{"formula": "Bi2CuMnO6", "sg": "C2/m", "xc": "r²SCAN+U", "mean spins with what they induce (Cu) [μB]": 1, "mean spins with what they induce (Mn) [μB]": 3}
{"formula": "F7ScV", "sg": "Cmcm", "xc": "r²SCAN+U", "mean spins with what they induce (V) [μB]": 1}
{"formula": "FeNiO6Sr2", "sg": "Fm-3m", "xc": "r2SCAN", "mean spins with what they induce (Fe) [μB]": 4.56}
{"formula": "Ca3N3Os", "sg": "P6_3/m", "xc": "r2SCAN", "mean spins with what they induce (Os) [μB]": 1.75}
{"formula": "BGdO5Si", "sg": "P3_1", "xc": "r2SCAN", "mean spins with what they induce (Gd) [μB]": 7}
{"formula": "AlCoFeO4", "sg": "P4_1", "xc": "r2SCAN", "mean spins with what they induce (Co) [μB]": 2.77, "mean spins with what they induce (Fe) [μB]": 4.77}
{"formula": "MnO3Zn", "sg": "C2/m", "xc": "r²SCAN+U", "mean spins with what they induce (Mn) [μB]": 3}
{"formula": "CdNiO4Pb", "sg": "Imma", "xc": "r²SCAN+U", "mean spins with what they induce (Ni) [μB]": 2}
{"formula": "Cs2GdLaO4", "sg": "P-3m1", "xc": "r2SCAN", "mean spins with what they induce (Gd) [μB]": 7}
{"formula": "BaMnSe2", "sg": "P2_1/c", "xc": "r2SCAN", "mean spins with what they induce (Mn) [μB]": 4.86}
{"formula": "AgCsF5Ni", "sg": "Imma", "xc": "r²SCAN+U", "mean spins with what they induce (Ag) [μB]": 1, "mean spins with what they induce (Ni) [μB]": 2}
{"formula": "Br6CsScV", "sg": "P312", "xc": "r²SCAN+U+rVV10", "mean spins with what they induce (V) [μB]": 3}
{"formula": "Sr2NiMoO6", "sg": "Fm-3m", "xc": "r²SCAN+U", "mean spins with what they induce (Ni) [μB]": 2}
{"formula": "BCrO4Pb", "sg": "Pnma", "xc": "r²SCAN+U", "mean spins with what they induce (Cr) [μB]": 3}
{"formula": "InO6SbV", "sg": "C2/c", "xc": "r²SCAN+U", "mean spins with what they induce (V) [μB]": 1}
{"formula": "FeAu2InO6", "sg": "C2/c", "xc": "r2SCAN", "mean spins with what they induce (Fe) [μB]": 4.85}
{"formula": "FeHBr4", "sg": "Cc", "xc": "r²SCAN+U+rVV10", "mean spins with what they induce (Fe) [μB]": 5}
{"formula": "MnMoSe4", "sg": "Cm", "xc": "r2SCAN", "remark": "With all its spins parallel, the crystal lies 40 meV per spin above this order in r2SCAN+rVV10, which is far less than in the model. So its spins don't follow the model, and none of these values can be relied on", "mean spins with what they induce (Mn) [μB]": 2.45, "mean spins with what they induce (Mo) [μB]": 0.93}
{"formula": "Br8K3Na3V", "sg": "R-3m", "xc": "r²SCAN+U+rVV10", "mean spins with what they induce (V) [μB]": 3}
{"formula": "CoMg2O4", "sg": "Fd-3m", "xc": "r2SCAN", "mean spins with what they induce (Co) [μB]": 4.9}
{"formula": "CuIrO6Sr", "sg": "C2", "xc": "r2SCAN", "mean spins with what they induce (Ir) [μB]": 2}
{"formula": "NbFeCoZn", "sg": "F-43m", "xc": "r2SCAN", "mean spins with what they induce (Fe) [μB]": 1.65, "mean spins with what they induce (Co) [μB]": 1.08}
{"formula": "Ag2MnSnTe4", "sg": "I-42m", "xc": "r²SCAN+rVV10", "mean spins with what they induce (Mn) [μB]": 5}
{"formula": "C28H34CoN4O12", "sg": "P-1", "xc": "r²SCAN+rVV10", "mean spins with what they induce (Co) [μB]": 3}
{"formula": "D019 Co3Ti", "xc": "r2SCAN", "mean spins with what they induce (Co) [μB]": 1.06}
{"formula": "P4Rb6Tc", "sg": "P6_3mc", "xc": "r2SCAN", "mean spins with what they induce (Tc) [μB]": 0.75}
{"formula": "CoGeLi2O4", "sg": "Pc", "xc": "r²SCAN+U", "mean spins with what they induce (Co) [μB]": 3}
{"formula": "Rb2LiEuI6", "sg": "Fm-3m", "xc": "r²SCAN+U", "mean spins with what they induce (Eu) [μB]": 6.08}
{"formula": "GaVO3", "sg": "Cmcm", "xc": "r2SCAN", "mean spins with what they induce (V) [μB]": 1.91}
{"formula": "cobalt titanium trioxide", "sg": "R-3", "xc": "r²SCAN+U", "mean spins with what they induce (Co) [μB]": 3}
{"formula": "BaF6Ni2", "sg": "P-31m", "xc": "r²SCAN+U", "mean spins with what they induce (Ni) [μB]": 2}
{"formula": "La3CuAl2O9", "sg": "P-3m1", "xc": "r2SCAN", "mean spins with what they induce (Cu) [μB]": 1.93}